Simulation summary

HfB2(10-11)/MgRh2O4(110) stack by r²SCAN+rVV10 (remark: this method failed a lab check: work of separation) => work of separation 4.28 J/m²
Zr(0001)/Bi2Te2Se(0001) stack by r²SCAN+rVV10 (remark: this method failed a lab check: work of separation) => work of separation 2.00 J/m²
SiC(110) (F-43m)/tetragonal HfO2(100) stack by r²SCAN+rVV10 => work of separation 2.33 J/m², shortest distance across 1.66 Å, interface dipole 2.64 eV
AgYTe2(001)/KHgF3(100) stack by r²SCAN+rVV10 => work of separation 2.00 J/m², shortest distance across 2.08 Å, interface dipole 0.533 eV
SrIn2P2(0001)/BaMg2As2(0001) stack by r²SCAN+rVV10 => work of separation 1.13 J/m², shortest distance across 2.69 Å, interface dipole 1.13 eV
F-43m ZnTe(110) on Cmcm Ta3N5(001) by r²SCAN+rVV10 => work of separation 0.598 J/m², shortest distance across 1.97 Å, interface dipole 0.230 eV
CuInSe2(101)/Cr2O3(01-12) stack by r²SCAN+rVV10 => work of separation 0.711 J/m², shortest distance across 2.20 Å, interface dipole 0.493 eV
Sn(100)/TiRe(110) stack by r²SCAN+rVV10 => work of separation 3.23 J/m², shortest distance across 2.77 Å, contact potential -0.740 eV
SrCO3(100)/Ca2Ge(100) stack by r²SCAN+rVV10 => work of separation 0.772 J/m², shortest distance across 2.25 Å, interface dipole -0.562 eV
P6/mmm SrPd5(0001) on P42/m La2Pd2O5(110) by r²SCAN+rVV10 (remark: this method failed a lab check: work of separation) => work of separation 1.80 J/m²
Y2SiO5(11-1)/BaSi2O5(100) stack by r²SCAN+rVV10 => work of separation 0.972 J/m², shortest distance across 2.35 Å, interface dipole 1.82 eV
Fm-3m BaO(100) on F-43m ZnTe(100) by r²SCAN+rVV10 => work of separation 0.821 J/m², shortest distance across 1.92 Å, interface dipole -2.79 eV